Calculated properties

gaseous W(CO)2(PH3) (name: dicarbonyl(phosphine)tungsten) was studied in r2SCAN-D4//ωB97X-D3(BJ) (remark: not checked against measurements), where its vertical IP equals 7.29 eV, its vertical electron affinity EA_v equals 1.47 eV, its adiabatic electron affinity (EA_a) equals 1.56 eV and its anion vertical electron detachment energy (VEDE) equals 1.59 eV.